| compound | symmetry | case | method | remark | log10 of the vacancy-to-host-atom ratio at which half of the nitrogen is trapped at 100 °C | log10 of the vacancy-to-host-atom ratio at which half of the nitrogen is trapped at 400 °C | log10 of the vacancy-to-host-atom ratio at which half of the nitrogen is trapped at 800 °C |
|---|---|---|---|---|---|---|---|
| Pd2Si | P-62m | N trapped at a vacancy of Pd, the lowest of the inequivalent Pd sites | r²SCAN+rVV10 on rescaled r²SCAN geometries | not checked against measurements | -8.7 | -5.1 | -3.4 |